Simulation summary

Within r2SCAN, Al12Ru4Ce3 [P6_3/mmc] is found to have an interband ε2 (3 eV) of 14 and an interband ε2 (5 eV) of 11.
Within r2SCAN, Ga3In4CuBa2 [P-4m2] is found to have an interband ε2 (3 eV) of 15 and an interband ε2 (5 eV) of 4.9.
Within r2SCAN, Ca2AgAu3Ga4 [P-4m2] is found to have an interband ε2 (3 eV) of 5.1 and an interband ε2 (5 eV) of 6.1.
GaMn6CrN2 [P4/mmm] was studied in r2SCAN, where its interband ε2 (0.5 eV) equals 35, its interband ε2 (0.75 eV) equals 24, its interband ε2 (1 eV) equals 21, its interband ε2 (1.25 eV) equals 18, its interband ε2 (1.5 eV) equals 16 and its interband ε2 (2 eV) equals 14.
Within r2SCAN, KPt5 [P6/mmm] is found to have an interband ε2 (3 eV) of 12 and an interband ε2 (5 eV) of 4.3.
Within r2SCAN, CuPt4Mg3 [P4/mmm] is found to have an interband ε2 (0.5 eV) of 98, an interband ε2 (0.75 eV) of 37, an interband ε2 (1 eV) of 19, an interband ε2 (1.25 eV) of 15, an interband ε2 (1.5 eV) of 15 and an interband ε2 (2 eV) of 17.
SrNiIrP2 [I-4m2] was studied in r2SCAN, where its interband ε2 (3 eV) equals 8.3 and its interband ε2 (5 eV) equals 5.9.
CrNbB [Pnma] was studied in r2SCAN, where its interband ε2 (3 eV) equals 22 and its interband ε2 (5 eV) equals 13.
Within r2SCAN, Mg4Co7As6 [Im-3m] is found to have an interband ε2 (0.5 eV) of 20, an interband ε2 (0.75 eV) of 27, an interband ε2 (1 eV) of 39, an interband ε2 (1.25 eV) of 28, an interband ε2 (1.5 eV) of 24 and an interband ε2 (2 eV) of 22.
Au2AgV [P4/mmm] was studied in r2SCAN, where its interband ε2 (0.5 eV) equals 57, its interband ε2 (0.75 eV) equals 49, its interband ε2 (1 eV) equals 43, its interband ε2 (1.25 eV) equals 38, its interband ε2 (1.5 eV) equals 38 and its interband ε2 (2 eV) equals 22.
Within r2SCAN, La2ZnGa10 [I4/mmm] is found to have an interband ε2 (0.5 eV) of 81, an interband ε2 (0.75 eV) of 51, an interband ε2 (1 eV) of 42, an interband ε2 (1.25 eV) of 39, an interband ε2 (1.5 eV) of 38 and an interband ε2 (2 eV) of 28.
Within r2SCAN, Cd2Yb [P6_3/mmc] is found to have an interband ε2 (3 eV) of 5.8 and an interband ε2 (5 eV) of 4.8.
BiSc6As2Te3 [C2/m] was studied in r2SCAN, where its interband ε2 (3 eV) equals 9.4 and its interband ε2 (5 eV) equals 9.0.
Al2Pt2Sr [I4/mmm] was studied in r2SCAN, where its interband ε2 (3 eV) equals 4.9 and its interband ε2 (5 eV) equals 3.9.
Pd2Ir3Y2B4 [Fmmm] was studied in r2SCAN, where its interband ε2 (3 eV) equals 8.6 and its interband ε2 (5 eV) equals 8.9.
AlYB4 [Cmmm] was studied in r2SCAN, where its interband ε2 (3 eV) equals 10 and its interband ε2 (5 eV) equals 9.9.
Within r2SCAN, Au2PdLiO4 [C2/m] is found to have an interband ε2 (0.5 eV) of 7.3, an interband ε2 (0.75 eV) of 5.6, an interband ε2 (1 eV) of 6.4, an interband ε2 (1.25 eV) of 7.6, an interband ε2 (1.5 eV) of 5.4 and an interband ε2 (2 eV) of 7.1.
Within r2SCAN, IrLaAs [I4_1md] is found to have an interband ε2 (3 eV) of 11 and an interband ε2 (5 eV) of 9.4.
NdOs2Si2 [I4/mmm] was studied in r2SCAN, where its interband ε2 (0.5 eV) equals 47, its interband ε2 (0.75 eV) equals 29, its interband ε2 (1 eV) equals 19, its interband ε2 (1.25 eV) equals 13, its interband ε2 (1.5 eV) equals 12 and its interband ε2 (2 eV) equals 9.6.
Within r2SCAN, Zn2Cu6Ca3 [Im-3m] is found to have an interband ε2 (0.5 eV) of 101, an interband ε2 (0.75 eV) of 47, an interband ε2 (1 eV) of 26, an interband ε2 (1.25 eV) of 20, an interband ε2 (1.5 eV) of 12 and an interband ε2 (2 eV) of 8.6.
Within r2SCAN, GaAgMg14 [Amm2] is found to have an interband ε2 (0.5 eV) of 181, an interband ε2 (0.75 eV) of 120, an interband ε2 (1 eV) of 80, an interband ε2 (1.25 eV) of 46, an interband ε2 (1.5 eV) of 26 and an interband ε2 (2 eV) of 9.0.
AuCoSc2 [P4/mmm] was studied in r2SCAN, where its interband ε2 (0.5 eV) equals 13, its interband ε2 (0.75 eV) equals 20, its interband ε2 (1 eV) equals 36, its interband ε2 (1.25 eV) equals 15, its interband ε2 (1.5 eV) equals 14 and its interband ε2 (2 eV) equals 12.
Al3Ir2Y [P6/mmm] was studied in r2SCAN, where its interband ε2 (3 eV) equals 9.8 and its interband ε2 (5 eV) equals 10.
InSn2Bi [P4/mmm] was studied in r2SCAN+rVV10, where its interband ε2 (3 eV) equals 13 and its interband ε2 (5 eV) equals 1.7.
Within r2SCAN, SrCa5Mg6 [Cmmm] is found to have an interband ε2 (3 eV) of 5.0 and an interband ε2 (5 eV) of 1.9.
Within r2SCAN, ordered Pt3Ga0.5Al0.5 [P4/mmm] is found to have an interband ε2 (3 eV) of 16 and an interband ε2 (5 eV) of 6.3.
Within r2SCAN, PtRuNiU [Pmmm] is found to have an interband ε2 (0.5 eV) of 38, an interband ε2 (0.75 eV) of 37, an interband ε2 (1 eV) of 36, an interband ε2 (1.25 eV) of 37, an interband ε2 (1.5 eV) of 29 and an interband ε2 (2 eV) of 30.
PtNiSr2N [P4/mmm] was studied in r2SCAN, where its interband ε2 (3 eV) equals 10 and its interband ε2 (5 eV) equals 3.7.
Au6Ag2Ge [Cmmm] was studied in r2SCAN, where its interband ε2 (0.5 eV) equals 100, its interband ε2 (0.75 eV) equals 66, its interband ε2 (1 eV) equals 50, its interband ε2 (1.25 eV) equals 32, its interband ε2 (1.5 eV) equals 22 and its interband ε2 (2 eV) equals 8.4.
Within r2SCAN, InAg6Sb [P-6m2] is found to have an interband ε2 (3 eV) of 8.0 and an interband ε2 (5 eV) of 4.1.
Within r2SCAN, IrInSn3 [Pmma] is found to have an interband ε2 (0.5 eV) of 49, an interband ε2 (0.75 eV) of 29, an interband ε2 (1 eV) of 27, an interband ε2 (1.25 eV) of 25, an interband ε2 (1.5 eV) of 21 and an interband ε2 (2 eV) of 23.
Within r2SCAN, InRh2La [P4/mmm] is found to have an interband ε2 (3 eV) of 14 and an interband ε2 (5 eV) of 11.